DFT (r2SCAN) gives monoclinic Cu6TeSe2 [C2/c] a mean Bader effective charge QB of Cu of 0.27 e, a mean Bader effective charge QB of Te of -0.33 e and a mean Bader effective charge QB of Se of -0.64 e.